First-principles data

Formula & Space group & Theory & Remark & Result \\
\hline
chalcopyrite BeSnAs$_{2}$ & - & Kwant, on bands from HSE06 with spin-orbit coupling & or less, for an indirect gap, without phonons & J$_{peak}$ (forward tunnelling) -6 log₁₀ of A/cm² \\
Be2InGa3Sn2As8 & P-4 & Kwant, on bands from HSE06 with spin-orbit coupling & - & J$_{peak}$ (forward tunnelling) 2.9 log₁₀ of A/cm²; tunnelling resistance at zero bias -4.6 log₁₀ of Ω cm²; J$_{tunnel}$ at 0.3 V reverse bias 4.9 log₁₀ of A/cm² \\